| Compound | Case | Method | Remark | log10 uptake-rate ratio, W(110) over SiO2, at 150 °C (lower bound) | log10 uptake-rate ratio, W(110) over SiO2, at 250 °C (lower bound) | Upper estimate of log10 of the uptake rate on W(110) relative to SiO2 at 150 °C | Upper estimate of log10 of the uptake rate on W(110) relative to SiO2 at 250 °C |
|---|---|---|---|---|---|---|---|
| bare W(110) versus amorphous SiO2 with 4.1 OH per nm² | initial uptake of trichloro(cyclopentadienyl)hafnium after the inhibitor acetic acid (100 Pa; a layer with a one-molecule gap in each cell wherever it stays), precursor at 10 Pa | transition-state theory on r2SCAN+rVV10 (no better than guessing on published processes) | this method missed its lab check on sticking probabilities; first steps on ideal surfaces, not a film's selectivity; one patch of a glass that a learned potential made; the limits are for a further step that takes 1 s or no time; the slab has a lower form; this approach missed its lab check on selectivity; uptake on SiO2 may be too low; uptake on W(110) is rough | -32.3 | -28.8 | -25.8 | -21.0 |